DFT results

- ordered NbAs₀.₅P₀.₅ (Imm2), -1.5% biaxial strain in the (001) plane: PET-OMAD-S (machine-learned potential) energy difference ΔE with respect to the unstrained lattice 6.712 meV per atom, average in-plane stress (tensile positive) -4.392 GPa
- BiMgLi₂ (P4/mmm): GGA-PBE (remark: without LO-TO splitting) maximum zone-center phonon frequency (no LO-TO splitting) 302 cm⁻¹
- Al₆CoRu₃ (P3m1): PW91 density of electronic states g(E) within roughly 0.2 eV on either side of the Fermi level 0.503 states/eV per atom
- NbZrN₂ (Pmm2): PET-OMAD-S (machine-learned potential) lowest zone-center optical phonon frequency (negative if imaginary) 192.3 cm⁻¹
- cubic cadmium difluoride, on the lattice of CaF2: GGA-PBE lowest zone-center optical phonon frequency (negative if imaginary) 183.9 cm⁻¹
- zinc-blende Si₀.₅Sn₀.₅: GGA-PBEsol volume per atom 27 A^3/atom
- bismuth tellurium chloride (P6₃mc): PBE+D3(BJ) a-axis length 4.245 Å, c-axis length 12.45 Å, mass density 6.358 g/cm3, mean nearest-neighbor separation 2.990 Å [experiment: a = 4.241 Å]
- Al₂Ni₉Pd (P4/mmm), -3% biaxial strain in the (001) plane, other dimensions held: EAM (force field) energy difference ΔE with respect to the unstrained lattice 22.17 meV per atom, average in-plane stress (tensile positive) -10.85 GPa